Simulation summary

According to r2SCAN+rVV10, YAg3Te3 (R-3) has a hole effective mass in the heaviest direction of 0.68 m0, a VB1–VB2 splitting at the VBM of 0.00 eV, a smallest separation ΔE$_{min}$ to the next band for near-edge hole states of 0.00 eV and an absolute VBM offset between spin channels of 0.00 eV.

According to DFT (r2SCAN), Cd$_{3}$Zn$_{8}$SnTe$_{12}$ (#1) has a hole effective mass in the heaviest direction of 28.99 m0, a VB1–VB2 splitting at the VBM of 1.24 eV, a smallest separation ΔE$_{min}$ to the next band for near-edge hole states of 0.79 eV and an absolute VBM offset between spin channels of 0.00 eV.

According to DFT (r2SCAN), Rb$_{2}$PtC$_{2}$ (#164) (remark: or more) has a hole effective mass in the heaviest direction of 50 m0.

According to r2SCAN+rVV10, Ag2SiF6 (P-3m1) (remark: or more) has a hole effective mass in the heaviest direction of 50 m0.

According to r2SCAN+U, orthorhombic NdFeO$_{3}$ has a hole effective mass in the heaviest direction of 2.01 m0, a VB1–VB2 splitting at the VBM of 0.02 eV, a smallest separation ΔE$_{min}$ to the next band for near-edge hole states of 0.00 eV and an absolute VBM offset between spin channels of 0.00 eV.

At the r2SCAN+U+rVV10 level, α-MnMoO$_{4}$ (remark: or more) shows a hole effective mass in the heaviest direction of 50 m0.

At the a calculation of effective masses (r2SCAN on HSE06's structure, without spin-orbit coupling) level, Ba$_{2}$Ga$_{6}$O$_{11}$ (#58) (remark: or more) shows a hole effective mass in the heaviest direction of 50 m0.

At the DFT (r2SCAN) level, MgBeSi$_{2}$P$_{4}$ (#82) shows a hole effective mass in the heaviest direction of 0.66 m0, a VB1–VB2 splitting at the VBM of 0.00 eV, a smallest separation ΔE$_{min}$ to the next band for near-edge hole states of 0.00 eV and an absolute VBM offset between spin channels of 0.00 eV.

At the r2SCAN+rVV10 level, tetragonal BaTiO3 (P4mm) (remark: or more) shows a hole effective mass in the heaviest direction of 50 m0.

According to r2SCAN+rVV10, Sr3Al2O6 (R-3m) (remark: or more) has a hole effective mass in the heaviest direction of 50 m0.

According to DFT (r2SCAN), AgCuAl2O4 (P-6m2) (remark: or more) has a hole effective mass in the heaviest direction of 50 m0.

According to r2SCAN+rVV10, AgMg$_{2}$InTe$_{4}$ (#121) has a hole effective mass in the heaviest direction of 0.83 m0, a VB1–VB2 splitting at the VBM of 0.00 eV, a smallest separation ΔE$_{min}$ to the next band for near-edge hole states of 0.00 eV and an absolute VBM offset between spin channels of 0.00 eV.

According to DFT (r2SCAN), β-NbON has a hole effective mass in the heaviest direction of 5.51 m0, a VB1–VB2 splitting at the VBM of 0.30 eV, a smallest separation ΔE$_{min}$ to the next band for near-edge hole states of 0.00 eV and an absolute VBM offset between spin channels of 0.00 eV.

At the r2SCAN+rVV10 level, Mg$_{4}$VO$_{5}$ (#87) (remark: or more) shows a hole effective mass in the heaviest direction of 50 m0.

At the DFT (r2SCAN) level, scheelite HfGeO$_{4}$ shows a hole effective mass in the heaviest direction of 29.14 m0, a VB1–VB2 splitting at the VBM of 0.00 eV, a smallest separation ΔE$_{min}$ to the next band for near-edge hole states of 0.00 eV and an absolute VBM offset between spin channels of 0.00 eV.

At the r2SCAN+rVV10 level, breyite (CaSiO3) (P-1) (remark: or more) shows a hole effective mass in the heaviest direction of 50 m0.